Compound	Case	Theory	Remark	Core-level Zr 3d5/2 binding energy (from the vacuum level of the adsorbate-free surface, calibrated to one measured line) [eV]
clean (-111)-oriented monoclinic ZrO2 surface	surface Zr atom (bonded to 6 O, and to N of the adsorbate; 0.8 Å below the adsorbate-free surface's top heavy atom; one of 2 alike) beside intact adsorbed Ta(NMe2)5, 0.75 nm⁻² coverage	HSE06 ΔSCF on r2SCAN+rVV10 geometries	its lab check passed, but had no case like this; partly dissociated, with a bond stretched by over 18%; its calibration, in a metal, may not carry over; less sure for a transition metal in a compound	186.61